DFT results

Crystal & Symmetry & Case & Method & Remark & Result \\
\hline
monoclinic zirconia & No. 14 & Cl-on-O substitution next to a native O interstitial, in its lowest form at each charge & DFT-HSE06 & not checked against measurements & E(-/2-) - E_VBM 5.14 eV; pressure coefficient of the (-1/-2) transition level relative to the valence band maximum 11 meV/GPa; pressure coefficient of EC − ε(-1/-2) -15 meV/GPa \\
IGZO (InGaZnO4) & No. 10 & antisite Ga on the Zn sublattice next to the O vacancy, with its cations ordered, on the O site with 3 In + 1 Zn neighbours at a mean 2.12 Å, net spin 0 μB at charge +3 and 1 μB at charge +2 & DFT-HSE06 & one charge is never the lowest (negative U); the pair isn't bound at some charges & E(3+/2+) - E_VBM 2.42 eV; E_CBM - E(3+/2+) 0.60 eV \\
rhombohedral YOF & R-3m & interstitial W & G0W0@r²SCAN + r²SCAN relaxation energies & a lower state may be missing; spin-orbit coupling matters here, and is left out; less sure for a partly filled d or f shell; the host's gap may be too narrow; not converged with the cell's size; not checked against measurements & E(2+/+) - E_VBM 4.83 eV; E(+/0) - E_VBM 5.93 eV \\
substitutional Au on the Se site in freestanding InSe monolayer & - & - & rev-vdW-DF2 & such values missed their lab check & E(0/-) - E_VBM 1.70 eV; E_CBM - E(0/-) -0.23 eV; (0/-1) transition level referenced to vacuum -4.46 eV \\